{"compound": "low-density a-InGaZnO4 model with ρ = 4.75 g·cm⁻³", "system": "O atom (bonded to 1 In, 1 Ga and 1 Zn; 2.99 Å from the defect) at interstitial H (charge -1; as H on metal; nearest metals In at 1.7 Å, Zn at 3.2 Å, Ga at 3.4 Å, Ga at 3.7 Å and Zn at 3.8 Å)", "method": "r2SCAN", "remark": "such values missed their lab check; a learned potential made the glass; usually not the lowest form at this charge", "¹⁷O quadrupole coupling C_Q (eQV_zz/h) [MHz]": -4.55, "quadrupole asymmetry parameter η": 0.72}